DFT results

PBE0-D3(BJ)/SMD//B3LYP-D4 run on the aqueous cleavage of the Si-O bond of Si(OH)3-OH by water, 3 further explicit waters, in pure water, associative path (remark: this method missed its lab check; in ωB97M-V/SMD it lies below a neighboring minimum, so is no barrier from that side) finished: Gibbs free energy change at 25 °C from the separated reactants to transition state 1 (Si-O bond-forming step) = 60.2 kJ/mol, TS2 free energy vs. free reactants (2 H transfers, 25 °C) = 83.6 kJ/mol, Gibbs free energy of TS3 (2 H transfers) relative to the separated reactants at 25 °C = 83.4 kJ/mol
ωB97M-V/C-PCM//B3LYP-D4 run on the aqueous oxidation of the Si-Si bond of Si(SiH3)2F-SiH3 (a cluster model of silicon) by HO2⁻, 3 further explicit waters, etchant at 1 mol/L, multistep oxidation (remark: this method missed its lab check; no saddle was found, so a constrained structure stands in for it) finished: Gibbs free energy change at 25 °C from the separated reactants to transition state 1 (Si-O bond-forming step) = 20.4 kJ/mol